First-principles data

[AMSET (on r²SCAN's bands)] tetragonal zinc indium telluride in I4̄: electron mobility (μ_e) in the PD = 448.9 cm² V⁻¹ s⁻¹, hole mobility in the photodiode = 67.7 cm² V⁻¹ s⁻¹
[phonons alone in PBEsol, with the spins held in order, at 300 K] L12 NiPt₃: phonon-limited electrical resistivity at room temperature = 10.77 μΩ-cm, electronic mean free path ℓ (300 K, phonon scattering only) = 5.4 nm